* MgCu2-type Mo2Hf: r²SCAN current spin polarization (I_maj − I_min)/(I_maj + I_min) 0.00 %, minimum plasma energy ħω_p over all directions 5.13 eV, maximum plasma frequency over all directions 5.13 eV, ρλ figure of merit 12.1 10⁻¹⁶ Ω m², ρλ figure of merit along the optimum axis 12.1 10⁻¹⁶ Ω m², resistivity × electron MFP, worst axis 12.1 10⁻¹⁶ Ω m²